Calculated properties

Q: What does DFT (PBEsol) give for the band of the Hf-Cl stretch of Cl bonded to Hf (mixed with the motion of the slab's own bonds; 3 modes per cell) at the reacting site after the step Al-O-H* + HfCl4 → Al-O-HfCl3* + HCl (earlier: AlMe3 monomer binds at O-H and loses Me as CH4, then H2O replaces the grafted group's Me with OH, releasing CH4 (twice)) on α-cristobalite SiO2(101) with 4.9 single silanols per nm² (1.6 nm² cell) (remark: the product may have lower forms)?
A: The average interatomic distance in the bonds that stretch is 2.332 Å.